* GaBr2I (space group P-1), at 4 GPa: r²SCAN+D3(BJ) mean atomic volume 28.7 A^3/atom
* Pt2AgAu5 (space group I4/mmm), -3% uniaxial strain along [110]: HSE06 (remark: without LO-TO splitting) top zone-centre optical mode 170 cm⁻¹
* trigonal C4Si3Ti (space group P3m1, No. 156): GFN1-xTB (tight binding) hole effective mass (harmonic mean over directions) 1.247 m₀, G_Hill 91.35 GPa, Hill-averaged Young's modulus 236.1 GPa, C11 359.2 GPa, C12 130.8 GPa
* GeSi3 (space group Pmmn), +1.5% biaxial strain in the (001) plane: GFN1-xTB (tight binding) E(ε) − E(0) 3.772 meV/atom, average in-plane normal stress (+ tensile, − compressive) 1.747 GPa
* tetragonal MoPd3Zn2 (space group P4/mmm, No. 123): GAM D(E) averaged from about 0.2 eV below to about 0.2 eV above E_F 0.517 states/eV per atom
* Nb4TaCN4 (space group P-6m2): r2SCAN D(E) averaged from about 0.2 eV below to about 0.2 eV above E_F 0.285 states/eV per atom
* WAu3 (space group P63/mmc): r2SCAN (remark: without LO-TO splitting) top zone-centre optical mode 168 cm⁻¹
* orthorhombic CdMgSe2Te4Zn4 (space group C222, No. 21): PET-OMAD-S (machine-learned potential) mean atomic volume 27.8 A^3/atom